NaCl-type gallium nitride, platinum replacing gallium (Pt_Ga), sublattice concentration 1/27 by DFT-PBEsol => substitution energy 2.6 eV
HfZr2TiTe8 (P2/m), Sb substituting for Te (next to 1 Ti and 2 Zr), 1 in 16 by rVV10 => substitution energy 1.1 eV
rhombohedral Sc-Zr-Zn compound Sc₂Zr₃Zn₂ (R3m), gold replacing zinc (Au_Zn) (next to 4 Sc, 3 Zn and 4 Zr), sublattice concentration 1/8 by DFT-HSE06 => substitution energy -0.7 eV
magnesium metasilicate perovskite, carbon replacing oxygen (C_O) (4-fold site), sublattice concentration 1/24 by DFT-r2SCAN => substitution energy 8.9 eV
MgBi₂Te₄ (magnesium bismuth telluride), lead replacing bismuth (Pb_Bi) in a sheet, sublattice concentration 1/8 by SG4 => substitution energy 0.4 eV
monoclinic Cu₂ZnSiO₄ (C2/m), fluorine replacing oxygen (F_O) (4-fold site), sublattice concentration 1/16 by SevenNet-0 (machine-learned potential) => substitution energy -0.2 eV
rhombohedral Rb₂AuCl (rubidium gold chloride) (R3̄m), bromine replacing chlorine (Br_Cl), sublattice concentration 1/7 by r²SCAN+D4 => substitution energy 0.3 eV
tetragonal Zr-Au-In compound Zr₄AuIn₃ (P4/mmm), hafnium replacing zirconium (Hf_Zr) (next to 8 In and 4 Zr), sublattice concentration 1/16 by DFT-HSE06 => substitution energy 0.4 eV
trigonal ZrNbCN (P3m1), hafnium replacing zirconium (Hf_Zr) (site 3 of 3), sublattice concentration 1/12 by DFT-PBEsol => substitution energy 0.0 eV
HfSnS3Se (Imm2), Br substituting for S (site 1 of 3), 1 in 12 by TM (remark: doubtful: it includes the strain energy of another functional's geometry) => substitution energy -0.5 eV
orthorhombic ZrTaN₃ (zirconium tantalum nitride) (Pnma), germanium replacing tantalum (Ge_Ta), sublattice concentration 1/8 by DFT-HSE06 => substitution energy 5.6 eV
orthorhombic barium triselenide (P2₁2₁2), phosphorus replacing selenium (P_Se) (site 2 of 3), sublattice concentration 1/24 by DFT-r2SCAN => substitution energy 1.6 eV
Ta3RhCo8 (P2/m), Ti substituting for Ta (next to 10 Co and 2 Rh), 1 in 6 by SOGGA (remark: doubtful: it includes the strain energy of another functional's geometry) => substitution energy -0.1 eV
trigonal VPt₃S₈ (vanadium platinum sulfide) (P3̄m1), niobium replacing platinum (Nb_Pt) (site 1 of 2), sublattice concentration 1/9 by DFT-r2SCAN (remark: doubtful: it includes the strain energy of another functional's geometry) => substitution energy -1.0 eV
Heusler Co₂FeSi, aluminum replacing cobalt (Al_Co), sublattice concentration 1/16 by DFT-HSE06 (remark: doubtful: it includes the strain energy of another functional's geometry) => substitution energy 2.0 eV
hexagonal Mg-Ni compound Mg₅Ni (P6̄2m), calcium replacing magnesium (Ca_Mg) (next to 10 Mg and 2 Ni), sublattice concentration 1/30 by DFT-HSE06 => substitution energy 0.6 eV